Computed values

## NpPuBr5 in P21/m
r²SCAN+rVV10 results
calculated band gap with spin-orbit coupling: 0.17 eV

## ZnMnTeSe in R3m
r²SCAN + SOC results
orbital moments (spins along b, Mn): 0.018 μB
orbital moments (spins along [1 0.50 0.10], Mn): 0.016 μB